We ran r2SCAN+rVV10 on Sr3PtI4 (P63/m) and found that its magnetic moment is 0.00 μB per atom.

We ran r2SCAN meta-GGA on GdTe3 (Cmcm) and found that its magnetic moment is 0.00 μB per atom.

We ran r2SCAN meta-GGA on Co4Be3P (Im-3m) and found that its magnetic moment is 0.00 μB per atom.

When Ta3N4 (P21/m) is calculated with DFT (PBE), the magnetic moment is 0.00 μB per atom.

We ran DFT (PBE) on MgRh7H2 (Fm-3m) and found that its magnetic moment is 0.00 μB per atom.

When Sc2OsSn (P4/mmm) is calculated with r2SCAN meta-GGA, the magnetic moment is 0.00 μB per atom.

When LiBiO2 (Cc) is calculated with rev-vdW-DF2, the magnetic moment is 0.00 μB per atom.

When Ca3CrN3 (Cmcm) is calculated with r2SCAN meta-GGA, the magnetic moment is 0.00 μB per atom.

We ran r2SCAN+rVV10 on NaLiB3O (I4/mmm) and found that its magnetic moment is 0.00 μB per atom.

We ran r2SCAN meta-GGA on V4SeS3 (Pmm2) and found that its magnetic moment is 0.00 μB per atom.

We ran r2SCAN+rVV10 on NbON (P4/nmm) and found that its magnetic moment is 0.00 μB per atom.

We ran r2SCAN meta-GGA on LiMgH4 (R-3m) and found that its magnetic moment is 0.00 μB per atom.

When Rb2ZrSnS4 (C2/c) is calculated with r2SCAN+rVV10, the magnetic moment is 0.00 μB per atom.

We ran DFT (PBE) on BaCuMn2O6 (C2/m) and found that its magnetic moment is 0.00 μB per atom.

We ran r2SCAN meta-GGA on Sm2Rh2CdH2 (P4/mbm) (remark: 4f moments left out) and found that its magnetic moment is 0.00 μB per atom.

When MgZn3Te4 (P-4m2) is calculated with r2SCAN meta-GGA, the magnetic moment is 0.00 μB per atom.